[Boltzmann equation in the hybrid HSE06, with Mg's mass set to 58.7] MgNiO2 (P4/mmm, No. 123), temperature: 300, grain: 20, mass of: Mg, mass: 58.7: average phonon linewidth-to-frequency ratio at 300 K from the HSE06 Boltzmann transport equation with the mass of one element altered = 1.64 %, coherence fraction κC/κL at 300 K (HSE06 phonon BTE, one element's mass changed) = 0.68 %, relative contribution of four-phonon processes to the scattering of heat-carrying modes at 300 K, from the HSE06 Boltzmann transport equation with the atomic mass of one element modified = 7.2 %, MFP above which phonons carry half of the heat at 300 K (HSE06 Boltzmann transport, mass of one element altered) = 228.7 nm
[Boltzmann equation in the hybrid HSE06, with Ga's mass set to 27] GaCrF6 (R-3, No. 148), temperature: 300, mass of: Ga, mass: 27.0: average phonon linewidth-to-frequency ratio at 300 K from the HSE06 Boltzmann transport equation with the mass of one element altered = 1.71 %, coherence fraction κC/κL at 300 K (HSE06 phonon BTE, one element's mass changed) = 4.60 %, relative contribution of four-phonon processes to the scattering of heat-carrying modes at 300 K, from the HSE06 Boltzmann transport equation with the atomic mass of one element modified = 10.7 %, MFP above which phonons carry half of the heat at 300 K (HSE06 Boltzmann transport, mass of one element altered) = 10.7 nm